Calculations on gaseous IrCl3 (10 Pa in 100 Pa of N2) with unimolecular rate theory on CCSD(T)//PBE0-D3(BJ) (remark: the same calculation in ωB97M-V missed its lab check on main-group rates; the vapour is mostly oligomers, which may decompose faster; faster routes may be missing; the program warned about an electronic state; spin-orbit coupling is treated only roughly) yield a log10 of the upper limit to the total single-step unimolecular decomposition rate via monomers in s⁻¹ at 100 °C of -25.3, a log10 of the upper limit to the total single-step unimolecular decomposition rate via monomers in s⁻¹ at 200 °C of -15.9, a log10 of the upper limit to the total single-step unimolecular decomposition rate via monomers in s⁻¹ at 300 °C of -9.9, a log10 of the upper limit to the total single-step unimolecular decomposition rate via monomers in s⁻¹ at 400 °C of -5.8 and a temperature at which an upper bound on the total one-step unimolecular decomposition rate by way of monomers reaches 0.01 s⁻¹ of 590 °C.